Simulation summary

At the r²SCAN+rVV10 level, the etch step (*Si)2(*SiF)SiF + H2O(g) → (*Si)2SiF(OH) + *SiHF (H2O breaking the Si-Si dimer bond) on F-terminated Si(100)-(2×1) (one F per dimer atom) (in-plane cell area of 1.18 nm²) (remark: its k-points omit Γ, so the gap may be too wide) shows an E_HOMO − E_vac of the slab before reaction of -6.77 eV and an E_LUMO (slab, before reaction, vs. vacuum) of -5.34 eV. According to r²SCAN+rVV10, an inhibitor layer of butanoic acid (bound by nPrCOOH + NH2* → C4H7O2* + NH3) on amorphous Si₃N₄ with 4.3×10¹⁴ cm⁻² NH₂ and 4.3×10¹⁴ cm⁻² NH (grafting density 0.9 molecules/nm², 1.16 nm² simulation cell) (remark: one patch of a glass that a learned potential made; the slab has a lower form) has a highest occupied level of the slab relative to vacuum of -4.57 eV and a slab CBM position on the absolute (vacuum) energy scale of -0.67 eV. At the r²SCAN+rVV10 level, the etch step (*O)3SnF + HF(g) → (*O)2SnF2···*OH (HF adding across the Sn-O back bond; Sn in place of the reacting Si atom) on α-cristobalite SiO2(101) with 4.9 single silanols per nm² (1.63 nm² cell) shows an E_HOMO − E_vac of the slab before reaction of -8.28 eV, an E_LUMO (slab, before reaction, vs. vacuum) of -3.32 eV and a change Δp in the outward component of the cell's electric dipole moment from the starting surface to the activated complex of -0.03 e Å. According to r²SCAN+rVV10, a full inhibitor layer of benzotriazole (bound by benzotriazole + OH* → C6H4N3* + H2O) on amorphous Al2O3 with 7.2 OH per nm² (1.11 nm² cell, 3.6 molecules per nm²) (remark: one patch of a glass that a learned potential made; the slab has a lower form) has a highest occupied level of the slab relative to vacuum of -5.61 eV and a slab CBM position on the absolute (vacuum) energy scale of -2.43 eV. At the r²SCAN+rVV10 level, an inhibitor layer of trimethylamine (bound by NMe3 → NMe3*) on a-HfO₂ (6.7 OH/nm²) (grafting density 0.8 molecules/nm², 1.19 nm² simulation cell) (remark: one patch of a glass that a learned potential made; this layer may not form) shows a highest occupied level of the slab relative to vacuum of -5.35 eV and a slab CBM position on the absolute (vacuum) energy scale of -1.02 eV.